Computed values

HSEsol gives the Li_Mg-Li_Mg associate in MgO (magnesium oxide) (energetically preferred configuration in each charge state) (remark: not checked against measurements) a defect relaxation volume for q = 0 of 0.7 Å³.

rev-vdW-DF2//r2SCAN+rVV10 predicts that the reaction AlCH3(g) + H* → AlH(CH3)* (insertion in a surface bond) at a surface N atom on GaN(000-1):H (three out of four top-layer atoms carry H, 1.05 nm² simulation cell) (remark: not checked against measurements) has an E_ads of the unreacted molecule (negative = bound) of -1.56 eV and a ΔE_rxn from the separated reactants to the product of -2.65 eV.

DD-PBE0 on HSE06 geometries predicts that the H_i-Be_Ga associate in monoclinic Ga2O3 (charge state +1, total spin 1/2, Ga site with CN = 4 (avg. Ga–O 1.84 Å), point group ≈ C1) has a total net spin on beryllium atoms of -0.01 electrons, a total net spin on gallium atoms of -0.02 electrons, a total net spin on hydrogen atoms of 0.00 electrons and a total net spin on oxygen atoms of 1.03 electrons.

B3LYP-D4/C-PCM predicts that the second transition state in the aqueous cleavage of the Si-O bond of Si(OH)2-O in the ring Si(OH)2O(SiH2O)2 (a cluster model of strained SiO2) by OH⁻ with N(CH3)4⁺ (3 further explicit waters, etchant at 1 mol/L, its parts already together, associative path; at this point: Si-O breaks) has a r(Si–O_leaving) of 2.243 Å and a magnitude of the imaginary wavenumber of 197 cm⁻¹.

r2SCAN predicts that C on O's site next to Ga on Hf's site in HfZrO4 (Pc) (polar orthorhombic phase, Hf and Zr in alternate (001) planes, charge +1, on the O site with 2 Hf at 2.12 to 2.24 Å and 2 Zr at 2.15 to 2.26 Å) has a Bader charge on a single O atom at 2.0 Å from the defect centre of -1.25 e, a Bader charge on a single O atom at 2.1 Å from the defect centre of -1.22 e, a Bader charge on a single O atom at 2.3 Å from the defect centre of -1.35 e, a mean Bader charge on 2 O atoms at 2.7 Å from the defect centre of -1.33 e, a Bader charge on a single Zr atom at 2.8 Å from the defect centre of 2.56 e and a Bader charge on a single O atom at 2.8 Å from the defect centre of -1.32 e.

HSE06 on r2SCAN+rVV10 geometries predicts that anatase TiO2 with 1 Y for Ti and 1 P for Ti in 16 formula units (lowest arrangement found, stress-free, space group Pm) (remark: not checked against measurements) has a calculated bandgap of 3.65 eV.

optB88-vdW on rev-vdW-DF2 geometries predicts that an ordered monolayer of the thiol C6H6S (R-SH → RS* + H*, R = phenyl, H* on a surface anion) on bare monoclinic ZrO2(001) (3.73 molecules per nm², 1 per cell) (remark: this kind of calculation missed its lab check; such changes were mostly too negative; the surface may rebuild to a lower form) has a ΔWF upon coating (vacuum-level offset, band bending not included) of -1.06 eV.

binary-encounter-Bethe (BEB) theory on G0W0 levels//ωB97X-D3(BJ) gives gaseous LaCp2Br (name: bromobis(cyclopentadienyl)lanthanum) (remark: not checked against measurements) a Maxwellian-averaged ionization rate coefficient at an electron temperature of 2 eV of 1.7e-15 m³/s, a Maxwellian-averaged ionization rate coefficient at an electron temperature of 3 eV of 1.1e-14 m³/s, a Maxwellian-averaged ionization rate coefficient at an electron temperature of 5 eV of 6.1e-14 m³/s and a Maxwellian-averaged ionization rate coefficient at an electron temperature of 10 eV of 2.7e-13 m³/s.

transition-state theory on PBEsol gives an isolated Co adatom on Ta(110) whose top layer contains Ti at a fraction of 1/4 (remark: not checked against measurements; functionals disagree on its spin; the added element's arrangement is assumed) a hopping rate per path in the easiest direction at 25 °C of 110 s⁻¹, a hopping rate per path in the easiest direction at 100 °C of 12000 s⁻¹, a hopping rate per path in the easiest direction at 250 °C of 2.7e+06 s⁻¹ and a hopping rate per path in the easiest direction at 400 °C of 5.4e+07 s⁻¹.

r2SCAN+rVV10 predicts that the reaction Si-O + HCl → Si-Cl + H-O of one molecule with one Si-O bond in amorphous SiO2 of low density (at one 1.64 Å bond picked for a low product, with the attacked Si bonded to 4 O, and the leaving O to 2 Si at an angle of 134° to the bond, at the transition state) (remark: the glass is a bond-switching model) has a QTAIM charge of the attacked Si center of 3.22 e, a net Bader charge on the departing O of -1.54 e, a Bader charge of the molecule-derived Cl of -0.72 e and an AIM charge on the hydrogen atom being transferred of 0.66 e.

HSE06//r2SCAN+rVV10 predicts that a lone Sb ad-atom directly on InP(110), with no layer in between (remark: the same calculation in r2SCAN+rVV10 missed its lab check on barriers) has a minimum activation energy for surface diffusion by hopping of 0.406 eV and a surface migration energy by the hopping mechanism, second easiest direction of 0.985 eV.

rev-vdW-DF2 gives an ordered monolayer of the phosphonic acid C4H11O3P (R-PO(OH)2 → RPO3H* + ½ H2, R = butyl) on unmodified aluminum (111) (grafting density 4.84 molecules/nm², 1 per simulation cell) (remark: not checked against measurements) a work function Φ of the uncoated substrate of 4.30 eV.